formula; symmetry; case; method; remark; result
F-43m AlAs with [Zn_Al] = 1.4×10²¹ cm⁻³ (6.25% of Al sites); -; periodic charge-neutral doping, pristine r2SCAN lattice constants, SOC not included; r²SCAN; the same calculation in HSE06 missed its lab check; calculated doping-induced band gap change between the host-like band edges -0.050 eV
reaction Pt(CH3)2(cod)(g) + 25/4 O2(g) → Pt(s) + 10 CO(g) + 13/2 H2(g) + 5/2 H2O(g); -; cod: 1,5-cyclooctadiene; rev-vdW-DF2; this method missed its lab check, putting depositions too far uphill; "ΔE_elec of reaction -12.72 eV; Gibbs free energy of reaction at 200 °C and 1 bar partial pressure of each gas -22.59 eV; Gibbs free energy of reaction at 300 °C and 1 bar partial pressure of each gas -24.30 eV; Gibbs free energy of reaction at 400 °C and 1 bar partial pressure of each gas -26.02 eV"
reactant complex of the gas-phase ligand exchange Hf(N(CH3)2)3Cp + Zn(C2H5)2 → Hf(N(CH3)2)2(C2H5)Cp + Zn(N(CH3)2)(C2H5); -; spin singlet; PW6B95-D3(BJ)//ωB97X-D3(BJ); not checked against measurements; enthalpy at 298 K with respect to the infinitely separated reactants -42.1 kJ mol⁻¹
HZO; Pc; Sb at the Hf position, polar orthorhombic phase, Hf and Zr in alternate (001) planes, charge 0, spin 1/2, about C1 symmetry, nucleus: O with 2 Zr at 2.16 to 2.27 Å, 1 Sb at 2.17 Å and 1 Hf at 2.25 Å, 2.17 Å from the atom with the most spin; DD-PBE0 on HSE06 geometries; this charge is never the stable one; "isotropic ¹⁷O hyperfine constant A_iso -77.1 MHz; axial component of the ¹⁷O hyperfine tensor, (A∥ − A_iso)/2 -18.5 MHz; eQV_zz/h at the ¹⁷O nucleus -2.47 MHz; N↑ − N↓ in the atom's Voronoi cell 0.117 electrons"
coherent epitaxial Si0.5Ge0.5 film on Si(001); -; "Si vacancy (charge -2; 7.7 Å into the Si0.5Ge0.5 from the interface; nearest its centre are Ge at 1.8 Å, Si at 1.9 Å and Ge at 2.0 Å) in a stack"; PBEsol on HSE06 geometries; "atoms' shifts narrowly missed their lab check; one small model of the interface; not converged with the cell's size"; "defect-induced Ge 2p BE shift without final-state effects (one atom 3.7 Å from the defect center, lower signed value of the 2 site types there) -0.43 eV; defect-induced chemical shift of the germanium 2p binding energy (initial state, one atom, higher-valued of 2 environments at 3.7 Å from the defect centre) -0.37 eV; defect-induced Si 2p core-level binding-energy shift without final-state effects, for an individual atom 3.7 Å from the defect centre -0.30 eV; defect-induced Ge 2p core-level binding-energy shift without final-state effects, for an individual atom 3.8 Å from the defect centre -0.44 eV; mean initial-state Si 2p core-level shift (CLS) in binding energy due to the defect for 3 atoms at 3.9 Å from its centre (lower in value of 2 inequivalent sets there) -0.52 eV; initial-state contribution to the defect-induced Si 2p binding-energy shift ΔE_B, averaged over 2 atoms 3.9 Å from the defect center (algebraically higher of 2 distinct shifts at that distance) -0.45 eV"
amorphous InGaZnO4; -; reaction Zn-O + CH3OH → Zn-OCH3 + H-O of one molecule with one Zn-O bond, at one 1.95 Å bond picked as typical, with the attacked Zn bonded to 4 O, and the leaving O to 2 Zn and 2 In at angles of 93°, 93° and 127° to the bond, in the product; r²SCAN+rVV10; "a learned potential made the glass; other bonds change too; the molecule falls apart with no barrier; the attacked bond doesn't fully break"; "attacked-Zn Bader charge 1.30 e; Bader charge of the leaving oxygen -1.30 e; Bader charge of the oxygen from the molecule -1.24 e; partial charge (Bader) on the transferred H 0.64 e"
reaction of TiBr3F with HF to form TiBr2F2 and HBr in the gas phase; -; -; ωB97M-V//ωB97X-D3(BJ); this method missed its lab check on activation energies; enthalpy barrier at 298 K with respect to the free reactants on the singlet potential energy surface 28.0 kJ mol⁻¹
Al(CH3)3 adsorbed on an aluminum-terminated RuAl(100) slab precovered with 14.9 fluorine atoms per nm²; -; simulation cell of 1.07 nm² in the surface plane; rev-vdW-DF2; the surface itself rearranges; "q_Bader(ads) 0.34 e; ΔWF on adsorption -0.04 eV; highest-frequency harmonic mode of the adsorbate 3031 cm^-1"